DFT results

VZr₆Te₂ in P-62m, No. 189 by DFT-HSE06 => DOS within ~0.4 eV of E_F 0.592 states/eV per atom
Pt₅Co in Amm2, No. 38, neutral O interstitial defect (Oᵢ), cell size N_atoms = 36 by DFT-PBEsol => DOS within ~0.4 eV of E_F 1.340 states/eV per atom, spin polarisation in the vicinity of the Fermi level -28.62 %, max. atomic spin moment m_s 2.099 μB
Nb5Mn4Ru in P4/mmm by vdW-DF3-opt1 => DOS within ~0.2 eV of E_F 0.522 states/eV per atom
TiSi₄C₅ in Cm, No. 8 by DFT-r2SCAN => E_f -0.28 eV per atom
ordered YOBr₀.₅I₀.₅ in P4mm, No. 99 by MACE-MPA-0+D3(BJ) (machine-learned potential) (remark: doubtful: it relaxed to a cell whose proportions differ from the given one's by over 8%) => average volume per atom 20.8 A^3/atom
ordered Cd₀.₂Hg₀.₆Zn₀.₂Te in Cm, No. 8, neutral Te monovacancy (V_Te) (site 2 of 5), 30-atom supercell, referenced to the pure elements by r2SCAN+SOC (remark: doubtful: it includes the strain energy of another functional's geometry) => defect formation energy 1.48 eV
W3Cr2 in P4/mmm, (110) surface, 4.3 Å film by DFT-r2SCAN => work function Φ 4.71 eV
TaWSe3Te in P3m1 by DFT-r2SCAN => DOS within ~0.4 eV of E_F 0.386 states/eV per atom
Al₄CoIr₅, (110)-cut slab, approximately 8 Å thick, with Ni on the outermost Co sites by DFT-PBEsol => DOS within ~0.2 eV of E_F 0.722 states/eV per atom, spin polarisation in the vicinity of the Fermi level -14.83 %, max. atomic spin moment m_s 1.940 μB
Ti₃SiO₈ in Cm, No. 8, neutral O monovacancy (V_O) (site 3 of 8), cell size N_atoms = 36 by vdW-DF-C09 => total magnetic moment per cell 1.995 μB, max. atomic spin moment m_s 0.653 μB
SnAs, sheet by DFT-HSE06 => conduction band minimum below the vacuum level 3.90 eV
RhNb₅Ta₂ in I4/mmm, No. 139, neutral Ta monovacancy (V_Ta), 32-atom supercell, referenced to the pure elements by DFT-HSE06 (remark: doubtful: it includes the strain energy of another functional's geometry) => defect formation energy 3.76 eV
KPrTe4 in P4/nbm by DFT-PBEsol (remark: doubtful: differences from other cells or methods may come from unequal k-meshes, smearings or other settings) => spin polarisation in the vicinity of the Fermi level 90.86 %
vacancy-ordered double perovskite Cs₂TeBr₆(111) surface, d_slab = 18.8 Å by DFT (LDA) (remark: doubtful: it includes the strain energy of another functional's geometry) => specific surface energy 0.10 J m⁻²
TiNi4Au in F-43m, neutral Ti vacancy, 24-atom cell, from the pure elements by DFT-PBEsol => defect formation energy 4.79 eV
4H-ZnS in P6₃mc, No. 186, Bi substituting for S (Bi_S) (site 2 of 2), 1-in-16 replacement by r2SCAN+rVV10 (remark: doubtful: the moment doesn't fit the electron count, so bands are partly filled on this k-mesh) => total magnetic moment per cell 0.778 μB, max. atomic spin moment m_s 0.194 μB